DFT results

[r2SCAN+SOC] InGaAl5Sb7 (R3m): mean electron mass = 0.09 electron masses